[r2SCAN meta-GGA] silicon on the aluminum site near the interface of a-Al₂O₃ on a-InGaZn₄O₇, interface 1, depth 2.0 Å into a-Al₂O₃, 4 oxygen neighbors (remark: one site in one model; shallow levels aren't counted): stable charge across the gap of amorphous InGaZn4O7 = 1 e